First-principles data

Compound & Space group & Functional & Result \\
\hline
Cd3 Pt1 & P4/mmm, tetragonal & PET-OMAD-S (machine-learned potential) & shear modulus (Hill average) 26.64 GPa; Young's modulus (Hill average) 72.60 GPa; elastic constant C11 136.7 GPa; elastic constant C12 74.80 GPa; elastic constant C13 67.19 GPa; elastic constant C33 108.6 GPa \\
As3 Hf2 Mg2 P1 & Pm, monoclinic & PET-OMat-S (machine-learned potential) & shear modulus (Hill average) 45.86 GPa; Young's modulus (Hill average) 115.8 GPa; highest zone-centre vibration of the computed cell 264.5 cm⁻¹; energy of mixing from MgHfAs2 and MgHfP2 in the R-3m structure 3.794 meV/atom; Poisson's ratio (Hill average) 0.262; longitudinal speed of sound in a polycrystal 4.592 km/s \\
Sr2HgO3 & I4/mmm & SevenNet-l3i5+D3(BJ) (machine-learned potential) & shear modulus (Hill average) 46.83 GPa; Young's modulus (Hill average) 119.5 GPa; elastic constant C11 140.2 GPa; elastic constant C12 60.67 GPa; elastic constant C13 53.97 GPa; elastic constant C33 186.9 GPa \\
Ag1 Ba2 Cu2 & R$\bar{3}$m, rhombohedral & PET-MAD-S 1.6 (machine-learned potential) & shear modulus (Hill average) 6.64 GPa; Young's modulus (Hill average) 17.85 GPa; elastic constant C11 51.08 GPa; elastic constant C12 32.61 GPa; elastic constant C13 1.05 GPa; elastic constant C33 25.35 GPa \\
antiperovskite Ca3NBi & Pm-3m & GGA-PBEsol & shear modulus (Hill average) 50.86 GPa; Young's modulus (Hill average) 118.6 GPa; elastic constant C11 125.9 GPa; elastic constant C12 25.64 GPa; elastic constant C44 51.35 GPa; Poisson's ratio (Hill average) 0.166 \\
Co1 Pt1 W2 & Pmm2, orthorhombic & PET-OMat-S (machine-learned potential) & shear modulus (Hill average) 114.3 GPa; Young's modulus (Hill average) 299.3 GPa; Poisson's ratio (Hill average) 0.309; longitudinal speed of sound in a polycrystal 4.815 km/s; transverse speed of sound in a polycrystal 2.534 km/s; elastic Debye temperature 346.0 K \\
BiScSb2S6 & R3m & SevenNet-l3i5+D3(BJ) (machine-learned potential) & shear modulus (Hill average) 19.07 GPa; Young's modulus (Hill average) 49.11 GPa; elastic constant C11 82.60 GPa; elastic constant C12 30.37 GPa; elastic constant C13 23.95 GPa; elastic constant C33 44.37 GPa \\
B1 Ga1 In1 P3 & P6$_{3}$mc, hexagonal & PET-MAD-S 1.6 (machine-learned potential) & shear modulus (Hill average) 48.44 GPa; Young's modulus (Hill average) 122.6 GPa; elastic constant C11 139.8 GPa; elastic constant C12 54.62 GPa; elastic constant C13 44.69 GPa; elastic constant C33 232.6 GPa \\
Al1 Cd1 In1 S4 & I$\bar{4}$, tetragonal & PET-OMat-S (machine-learned potential) & shear modulus (Hill average) 9.73 GPa; Young's modulus (Hill average) 23.47 GPa; highest zone-centre vibration of the computed cell 420.3 cm⁻¹; energy of mixing from CdIn2S4 and CdAl2S4 in the I4/m structure 5.183 meV/atom; Poisson's ratio (Hill average) 0.206; longitudinal speed of sound in a polycrystal 2.742 km/s \\
B6 Ga1 Ti2 & R$\bar{3}$m, rhombohedral & PET-OMat-S (machine-learned potential) & shear modulus (Hill average) 173.9 GPa; Young's modulus (Hill average) 420.6 GPa; elastic constant C11 561.1 GPa; elastic constant C12 126.0 GPa; elastic constant C13 107.6 GPa; elastic constant C33 394.9 GPa \\
Cu1 Eu2 P2 Pd1 & P$\bar{6}$m2, hexagonal & MACE-MPA-0 (machine-learned potential) & shear modulus (Hill average) 36.55 GPa; Young's modulus (Hill average) 93.93 GPa; elastic constant C11 149.0 GPa; elastic constant C12 64.76 GPa; elastic constant C13 43.11 GPa; elastic constant C33 87.19 GPa \\
Ba1 N2 Ti1 & I$\bar{4}$2d, tetragonal & PET-MAD-S 1.6 (machine-learned potential) & shear modulus (Hill average) 27.39 GPa; Young's modulus (Hill average) 75.35 GPa; elastic constant C11 200.1 GPa; elastic constant C12 68.32 GPa; elastic constant C13 82.05 GPa; elastic constant C33 98.90 GPa \\